{"compound": "Co3Pt4Cu5", "space_group": "P3m1", "method": "EAM (force field)", "remark": "without LO-TO splitting", "highest phonon wavenumber at q = 0 (without LO–TO splitting) [1/cm]": 291}
{"compound": "ZnTiF6", "space_group": "Fm-3m", "method": "r2SCAN meta-GGA", "formation enthalpy [eV/atom]": -3.28}
{"compound": "SnSTe", "space_group": "P3m1", "method": "HSE03+SOC", "remark": "doubtful: it includes the strain energy of another functional's geometry", "energy relative to the P2/m phase [meV/atom]": 48.70}
{"compound": "ordered MgTiIrIn0.5Al0.5", "space_group": "P-4m2", "system": "+1% biaxial strain in the (001) plane", "method": "GGA-PBEsol", "remark": "doubtful: two programs disagree under PBEsol", "me* [mₑ]": 0.98}
{"compound": "ordered Ca3Sn0.5Si0.5O", "space_group": "P4/mmm", "system": "+1.2% biaxial strain in the (110) plane", "method": "SOGGA11", "atomic volume [Å3/atom]": 23.8}
{"compound": "HfPtSSe3", "space_group": "Pm", "method": "rVV10", "bulk elastic modulus [GPa]": 40}
{"compound": "PbB2SnO6", "space_group": "R-3", "method": "LAK", "me* [mₑ]": 0.52}
{"compound": "TaNbCo4Mo2", "space_group": "P-4m2", "system": "on the lattice of TaNbW4Mo2", "method": "OFR2", "magnetic moment per atom [μ_B/atom]": 1.12}